Simulation summary

## tetragonal ordered Ga0.5Al0.5Sb (#115), Ag(i), ordered alloy
r²SCAN+rVV10 results
Bader charge on Ag for defect charge state q = +1: 0.02 e

## zinc-blende AlP (F-43m), Ag on Al's site
DFT-r2SCAN results
remark: this charge state isn't settled
Bader charge on Ag for defect charge state q = 0: 0.18 e

## AgCl(100), top Ag atom (originally bonded to 4 Cl) carrying 1 hfac (the surface has 1 Cl fewer), 1.81 nm² cell
r²SCAN+rVV10 results
remark: includes a rearrangement of the surface; the whole slab distorted, so it may not be the real surface
Bader partial charge on the silver atom: 0.67 e
total Bader charge of the ligands: -0.81 e
Δz of the Ag atom (positive outward): 0.16 angstrom
smallest bond length linking the silver atom to the surface: 2.69 angstrom
CN of Ag to the surface (remaining bonds, excluding ligands): 3